low-density a-InGaZnO₄ (ρ = 4.75 g/cm³), Ga atom (bonded to 4 O at 1.81 to 1.92 Å), defect-free, melt-quenched sample 8 / LAK on r2SCAN geometries (remark: such values missed their lab check; a learned potential made the glass) / quadrupole interaction constant C_Q of the ⁷¹Ga nucleus: -16.9 MHz